Computed values

## Si_Ti substitutional defect at the (131) twin boundary in C54-type TiSi₂, most stable site, one antisite atom per 0.73 nm², with a the shortest axis and c the longest
DFT (r2SCAN) results
d_min(Si-Si) from the antisite atom: 2.46 Å
closest Si-Ti contact of the antisite atom: 2.75 Å
Bader charge on the Si antisite atom: -0.19 e
Voronoi volume at the Si antisite site: 13.5 Å3